H/Ge(110) at a coverage of one H on every top-layer Ge atom, etch step F2(g) → F (on the site's neighbour Ge) + F (on the site's own Ge), with the surface's Ge-Ge (the named bond) parted (the first reaction of F2 near the Ge-Ge chain bond of (*Ge)(*GeH)2GeF), periodic slab with a lateral area of 1.36 nm²; HSE06-D3(BJ)//r²SCAN+rVV10 (remark: its k-points omit Γ, so the gap may be too wide); calculated gap of the thin slab with its surface states (before the step): 2.47 eV; highest occupied level of the slab (before the step, relative to vacuum): -5.35 eV; lowest unoccupied level of the slab (before the step, relative to vacuum): -2.88 eV; calculated gap of the thin slab with its surface states (with the products adsorbed): 2.41 eV
a-SiO₂ slab with a surface OH concentration of 4.1 per nm², reaction O-H* + SiI4 → O-SiI3* + HI (first ligand exchange), periodic cell with a 1.45 nm² cross section; HSE06-D3(BJ)//r²SCAN+rVV10 (remark: one patch of a glass that a learned potential made); calculated gap of the thin slab with its surface states (before the step): 7.32 eV; highest occupied level of the slab (before the step, relative to vacuum): -9.09 eV; lowest unoccupied level of the slab (before the step, relative to vacuum): -1.78 eV; calculated gap of the thin slab with its surface states (at the transition state): 2.89 eV; calculated gap of the thin slab with its surface states (after the step, with any gaseous product gone): 4.71 eV; highest occupied level of the slab (after the step, with any gaseous product gone, relative to vacuum): -7.38 eV